Simulation summary

With PBE+U, we obtain for Co<sub>4</sub>Ga<sub>2</sub>O<sub>7</sub> (cobalt gallium oxide) (P6<sub>3</sub>/mmc) an E<sub>form</sub> of -1.6 eV/atom.